DFT results

We ran PBEsol + dilute-defect thermodynamics on an aluminum vacancy in CaAl4 (I4/mmm) (the 4d Al site) (remark: not checked against measurements; a host atom left its site as it relaxed) and found that its effective E_f of the defect in stoichiometric material at low T is 0.43 eV. We ran r2SCAN + dilute-defect thermodynamics on a rhenium vacancy in AlRe2 (I4/mmm) (remark: not checked against measurements) and found that its effective E_f of the defect in stoichiometric material at low T is 2.66 eV. We ran r2SCAN + dilute-defect thermodynamics on the scandium self-interstitial in ScSi (scandium monosilicide) (Cmcm) (remark: not checked against measurements) and found that its effective E_f of the defect in stoichiometric material at low T is 5.80 eV. We ran PBEsol + dilute-defect thermodynamics on a copper vacancy in AlCu3 (Pmmn) (the 2b Cu site, with the a axis shorter than b) (remark: not checked against measurements) and found that its effective E_f of the defect in stoichiometric material at low T is 1.03 eV. When a scandium vacancy in Al3Sc (scandium trialuminide) (Pm-3m) is calculated with PBEsol + dilute-defect thermodynamics (remark: not checked against measurements), the effective E_f of the defect in stoichiometric material at low T is 1.27 eV. We ran RPBE + dilute-defect thermodynamics on the silicon self-interstitial in Pd2Si (palladium silicide) (P-62m) (remark: not checked against measurements; the crystal distorts easily, so it may depend on the cell; a host atom left its site as it relaxed; may not be converged with the cell's size; may depend on the cell's size) and found that its effective E_f of the defect in stoichiometric material at low T is 0.67 eV. When the silicon self-interstitial in Zr2Si (dizirconium silicide) (I4/mcm) is calculated with PBEsol + dilute-defect thermodynamics (remark: not checked against measurements), the effective E_f of the defect in stoichiometric material at low T is 4.07 eV. We ran RPBE + dilute-defect thermodynamics on the silicon self-interstitial in LaSi2 (lanthanum disilicide) (I4_1/amd) (remark: not checked against measurements) and found that its effective E_f of the defect in stoichiometric material at low T is 2.33 eV. When an aluminum vacancy in AlMo3 (Pm-3n) is calculated with RPBE + dilute-defect thermodynamics (remark: not checked against measurements), the effective E_f of the defect in stoichiometric material at low T is 2.97 eV. We ran PBEsol + dilute-defect thermodynamics on a silicon-on-ruthenium antisite in Ru2Si (Pnma) (the 4c Ru site whose nearest neighbor is Si at 2.44 Å) (remark: not checked against measurements) and found that its effective E_f of the defect in stoichiometric material at low T is 1.28 eV. We ran RPBE + dilute-defect thermodynamics on a molybdenum-on-aluminum antisite in Mo3Al8 (C2/m) (the 4i Al site whose nearest neighbor is Al at 2.65 Å, cell with β = 101°) (remark: not checked against measurements) and found that its effective E_f of the defect in stoichiometric material at low T is 2.51 eV. We ran PBEsol + dilute-defect thermodynamics on the silicon self-interstitial in CaSi (calcium monosilicide) (Cmcm) (remark: not checked against measurements) and found that its effective E_f of the defect in stoichiometric material at low T is 2.49 eV. We ran PBEsol + dilute-defect thermodynamics on a silicon vacancy in VSi2 (vanadium disilicide) (P6_222) (remark: not checked against measurements) and found that its effective E_f of the defect in stoichiometric material at low T is 2.27 eV. We ran r2SCAN + dilute-defect thermodynamics on interstitial Y in Al3Y (P63/mmc) (remark: not checked against measurements; a host atom left its site as it relaxed) and found that its effective E_f of the defect in stoichiometric material at low T is 5.47 eV. When the aluminum self-interstitial in WAl5 (P6_322) is calculated with RPBE + dilute-defect thermodynamics (remark: not checked against measurements; a host atom left its site as it relaxed; may not be converged with the cell's size; may depend on the cell's size), the effective E_f of the defect in stoichiometric material at low T is 4.28 eV. When the silicon self-interstitial in W5Si3 (pentatungsten trisilicide) (I4/mcm) is calculated with PBEsol + dilute-defect thermodynamics (remark: not checked against measurements), the effective E_f of the defect in stoichiometric material at low T is 5.27 eV. We ran RPBE + dilute-defect thermodynamics on Mo on Al's site in Al5Mo (R-3c) (the 12c Al site) (remark: not checked against measurements) and found that its effective E_f of the defect in stoichiometric material at low T is 2.15 eV. When an aluminum vacancy in Al3Ta (tantalum trialuminide) (I4/mmm) (the 4d Al site, D022 structure) is calculated with PBEsol + dilute-defect thermodynamics (remark: not checked against measurements), the effective E_f of the defect in stoichiometric material at low T is 1.96 eV. When an aluminum vacancy in TiAl2 (Cmmm) (the 4j Al site, with the a axis shorter than b) is calculated with PBEsol + dilute-defect thermodynamics (remark: not checked against measurements), the effective E_f of the defect in stoichiometric material at low T is 2.28 eV. We ran PBEsol + dilute-defect thermodynamics on an aluminum-on-zirconium antisite in AlZr3 (Pm-3m) (remark: not checked against measurements) and found that its effective E_f of the defect in stoichiometric material at low T is 0.87 eV. When a silicon-on-nickel antisite in NiSi2 (nickel disilicide) (Fm-3m) is calculated with RPBE + dilute-defect thermodynamics (remark: not checked against measurements; the real crystal may never be dilute in its defects), the effective E_f of the defect in stoichiometric material at low T is 0.96 eV. When a zirconium vacancy in ZrSi (zirconium monosilicide) (Cmcm) is calculated with PBEsol + dilute-defect thermodynamics (remark: not checked against measurements), the effective E_f of the defect in stoichiometric material at low T is 2.43 eV. We ran RPBE + dilute-defect thermodynamics on a vanadium vacancy in Al3V (vanadium trialuminide) (I4/mmm) (D022 structure) (remark: not checked against measurements) and found that its effective E_f of the defect in stoichiometric material at low T is 1.19 eV. We ran RPBE + dilute-defect thermodynamics on a silicon-on-titanium antisite in Ti5Si3 (pentatitanium trisilicide) (P6_3/mcm) (the 4d Ti site) (remark: not checked against measurements) and found that its effective E_f of the defect in stoichiometric material at low T is 3.24 eV. We ran PBEsol + dilute-defect thermodynamics on Al vacancy in Al3Hf (I4/mmm) (the 4d Al site, D022 structure) (remark: not checked against measurements) and found that its effective E_f of the defect in stoichiometric material at low T is 2.65 eV. When a silicon vacancy in TaSi2 (tantalum disilicide) (P6_222) is calculated with PBEsol + dilute-defect thermodynamics (remark: not checked against measurements), the effective E_f of the defect in stoichiometric material at low T is 2.05 eV. When a silicon vacancy in WSi2 (tungsten disilicide) (I4/mmm) is calculated with PBEsol + dilute-defect thermodynamics (remark: not checked against measurements; may not be converged with the cell's size), the effective E_f of the defect in stoichiometric material at low T is 2.03 eV. When Zr substituting for Si in an off-center position in ZrSi2 (zirconium disilicide) (Cmcm) (the 4c Si site whose nearest neighbor is Si at 2.39 Å) is calculated with RPBE + dilute-defect thermodynamics (remark: not checked against measurements), the effective E_f of the defect in stoichiometric material at low T is 3.68 eV. We ran r2SCAN + dilute-defect thermodynamics on Al on Rh's site in RhAl (Pm-3m) (remark: not checked against measurements) and found that its effective E_f of the defect in stoichiometric material at low T is 3.05 eV. We ran r2SCAN + dilute-defect thermodynamics on the nickel self-interstitial in Ni2Si (dinickel silicide) (Pnma) (remark: not checked against measurements; a host atom left its site as it relaxed; may depend on the cell's size) and found that its effective E_f of the defect in stoichiometric material at low T is 3.43 eV. We ran PBEsol + dilute-defect thermodynamics on a rhodium-on-silicon antisite in RhSi (rhodium silicide) (P2_13) (remark: not checked against measurements) and found that its effective E_f of the defect in stoichiometric material at low T is 2.06 eV. When interstitial Nb in NbSi2 (P6222) is calculated with RPBE + dilute-defect thermodynamics (remark: not checked against measurements), the effective E_f of the defect in stoichiometric material at low T is 5.70 eV.